Q: What does r²SCAN+rVV10 give for La4CoBiSb [Cmcm]?
A: The reflectance at 450 nm is 42 %, the reflectance at 550 nm is 41 %, the reflectance at 633 nm is 41 % and the reflectance at 650 nm is 41 %.

Task: estimate the DFT-r2SCAN result for half-Heusler MgAuSn [F-43m].
Answer: reflectance at 450 nm 39 %, reflectance at 550 nm 17 %, reflectance at 633 nm 62 % and reflectance at 650 nm 68 %

Q: What does DFT-r2SCAN give for skutterudite PrRu4Sb12?
A: The reflectance at 450 nm is 54 %, the reflectance at 550 nm is 50 %, the reflectance at 633 nm is 49 % and the reflectance at 650 nm is 49 %.

Task: estimate the DFT-r2SCAN result for Pt2Sb [Cmc21].
Answer: reflectance at 450 nm 63 %, reflectance at 550 nm 65 %, reflectance at 633 nm 65 % and reflectance at 650 nm 65 %

Q: What does DFT-r2SCAN give for gamma-Cu5Zn8?
A: The reflectance at 450 nm is 66 %, the reflectance at 550 nm is 65 %, the reflectance at 633 nm is 72 % and the reflectance at 650 nm is 73 %.

Q: What does DFT-r2SCAN give for PaPt6In [P4/mmm]?
A: The reflectance at 450 nm is 59 %, the reflectance at 550 nm is 57 %, the reflectance at 633 nm is 57 % and the reflectance at 650 nm is 57 %.

Q: What does DFT-r2SCAN give for LaCu2Sn [Pmmn]?
A: The reflectance at 450 nm is 39 %, the reflectance at 550 nm is 48 %, the reflectance at 633 nm is 53 % and the reflectance at 650 nm is 54 %.

Q: What does DFT-r2SCAN give for LaYPd2In4 [Amm2]?
A: The reflectance at 450 nm is 52 %, the reflectance at 550 nm is 55 %, the reflectance at 633 nm is 55 % and the reflectance at 650 nm is 55 %.